First-principles data

Formula & Space group & Case & Functional & Remark & Net spin moment of the cell [μB] & Largest spin moment on one atom [μB] \\
\hline
Na3Li3Bi2 & P-6m2 & Zn substituting for Li (9-fold site), 11.1% Zn & GGA-PBE & doubtful & 0.102 & 0.004 \\
tetragonal Hf3 O8 Zr1 & I$\bar{4}$2m, #121 & neutral vacant Hf site (site 2 of 2), periodic cell with 48 atoms & GGA-PBEsol & - & 4.001 & 0.585 \\
tetragonal Ga2 S2 Te1 & I4$_{1}$md, #109 & Zn dopant on a Ga site, site fraction 1/12 & vdW-DF-C09 & doubtful & 0.000 & 0.000 \\
cubic Ga4 Mg1 O8 Zn1 & F$\bar{4}$3m, #216 & neutral antisite Zn on the Ga sublattice, periodic cell with 28 atoms & PBE+D3 & - & 1 & 0.115 \\
trigonal Mo2 Se3 Te1 & P3m1, #156 & neutral vacant Mo site (next to 3 Se and 3 Te), periodic cell with 24 atoms & vdW-DF-cx & doubtful: the moment doesn't fit the electron count, so bands are partly filled on this k-mesh & 0.750 & 0.104 \\
defect chalcopyrite MnGa$_{2}$S$_{4}$ & - & neutral antisite Mn on the Ga sublattice (site 1 of 2), periodic cell with 35 atoms & GGA-PBE & - & 29 & 4.116 \\
orthorhombic Al1 I4 Na1 & Pnma, #62 & neutral vacant Na site, periodic cell with 24 atoms & GGA-PBEsol & doubtful: the moment doesn't fit the electron count, so bands are partly filled on this k-mesh & 0.732 & 0.087 \\
trigonal Cd1 Mg3 O6 Zn2 & P3m1, #156 & N dopant on an O site (site 2 of 6), 16.7% N-doped & rSCAN & doubtful & 1 & 0.630 \\